## hexagonal BaSrZr2Se6 (P-6m2, hexagonal), lattice parameters set to BaSrZr2S6 values
PBE+rVV10L results
mean density of states in a window of roughly ±0.2 eV centred on EF: 0.263 states/eV per atom

## rhombohedral ordered Si0.5Ge0.4Sn0.1 (R3m, rhombohedral), P = 1 GPa
DFT-r2SCAN results
mean density of states in a window of roughly ±0.2 eV centred on EF: 0.071 states/eV per atom

## hexagonal LaRe3Si2 (P6/mmm, hexagonal)
DFT-PBE results
remark: doubtful: the k-mesh, or the interpolation on it, may be too coarse
mean density of states in a window of roughly ±0.2 eV centred on EF: 0.809 states/eV per atom

## hexagonal HfSeTe (P-6m2, hexagonal)
rev-vdW-DF2 results
mean density of states in a window of roughly ±0.2 eV centred on EF: 0.347 states/eV per atom

## orthorhombic AuCuNiSn (Pmn21, orthorhombic), +0.5% [001] uniaxial strain
DFT-PBE results
mean density of states in a window of roughly ±0.2 eV centred on EF: 0.457 states/eV per atom
strain energy per atom: 0.096 meV per atom
uniaxial stress (+ tensile, − compressive): 0.309 GPa

## HfZrMo4 (F-43m), at 10 GPa
DFT-r2SCAN results
mean density of states in a window of roughly ±0.2 eV centred on EF: 0.488 states/eV per atom

## rhombohedral ordered W0.75Mo0.25 (R-3m, rhombohedral), (11-20) biaxial strain, ε = +3.6%
DFT-r2SCAN results
mean density of states in a window of roughly ±0.2 eV centred on EF: 0.456 states/eV per atom
average electron speed at the Fermi level: 7.567 10⁵ m/s
strain energy per atom: 62.10 meV per atom
average in-plane stress (σxx + σyy)/2 (tensile > 0): 16.19 GPa

## L10 NiCu, +1% axial strain along [110] at fixed cross-section
DFT (LDA) results
remark: doubtful
mean density of states in a window of roughly ±0.2 eV centred on EF: 1.109 states/eV per atom

## rhombohedral copper antimony ditelluride (CuSbTe2) (R3m, rhombohedral)
PBE+D3 results
mean density of states in a window of roughly ±0.2 eV centred on EF: 0.374 states/eV per atom

## orthorhombic Fe3Ni3Si2 (Pmmm, orthorhombic), +2% (100) biaxial strain, out-of-plane dimension fixed
DFT-PBE results
mean density of states in a window of roughly ±0.2 eV centred on EF: 0.682 states/eV per atom
electron spin polarization in an energy window around EF: -46.56 %
max. atomic spin moment ms: 2.236 μB
strain energy per atom: 10.78 meV per atom
average in-plane stress (σxx + σyy)/2 (tensile > 0): 7.689 GPa

## HfReS3Se (P3m1)
TPSS results
mean density of states in a window of roughly ±0.2 eV centred on EF: 0.459 states/eV per atom

## Zr2TiPtSi4 (Pm)
LAK results
remark: doubtful: the average over energy may be far from the value at the Fermi level itself, and can even change the other way
mean density of states in a window of roughly ±0.2 eV centred on EF: 0.396 states/eV per atom

## Mn3ZnC (Pm-3m)
DFT-PBEsol results
mean density of states in a window of roughly ±0.2 eV centred on EF: 0.998 states/eV per atom
electron spin polarization in an energy window around EF: -24.75 %
max. atomic spin moment ms: 1.956 μB
isotropically averaged Drude plasma energy: 3.135 eV
orientationally averaged ρλ figure of merit: 9.958 10⁻¹⁶ Ω m²
experimental value: ordered moment = 1.6 μB (cubic, for Mn, ferromagnetic cubic phase, between 233 K and 380 K)

## rhombohedral In2Al2PSb3 (R3m, rhombohedral)
DFT-PBEsol results
mean density of states in a window of roughly ±0.2 eV centred on EF: 0.048 states/eV per atom

## hexagonal Ti2Ag (P63/mmc, hexagonal)
DFT-PBE results
mean density of states in a window of roughly ±0.2 eV centred on EF: 1.320 states/eV per atom
electron spin polarization in an energy window around EF: 19.49 %
max. atomic spin moment ms: 0.771 μB
isotropically averaged Drude plasma energy: 3.213 eV
bare in-plane plasma frequency ωp,ab: 2.306 eV
bare c-axis plasma frequency ωp,c: 4.510 eV

## orthorhombic Si5C3Ge2 (Imm2, orthorhombic), (001) biaxial strain, ε = +2%
DFT-r2SCAN results
mean density of states in a window of roughly ±0.2 eV centred on EF: 0.083 states/eV per atom
average in-plane stress (σxx + σyy)/2 (tensile > 0): 4.229 GPa